According to BEEF-vdW, neutral interstitial lithium in AsSb₃Te₃ (space group #12) (42-atom cell) has a DOS within ~0.4 eV of EF of 0.351 states/eV per atom.
At the r2SCAN level, Al₃Cu₄GaSe₂Te₆ (space group #1) (remark: doubtful: the gap is so narrow that the bands may be inverted) shows a hole effective mass (harmonic mean over directions) of 0.510 m_e.
According to PBEsol, Cu₂MoNi (space group #99) has a lowest zone-center optical phonon frequency (negative if imaginary) of 136.3 cm⁻¹.
According to r2SCAN, vanadium substituting for palladium in delta-Al₃Pd₂ (space group #164) (1 in 18) has a substitution energy E_sub of 2.64 eV.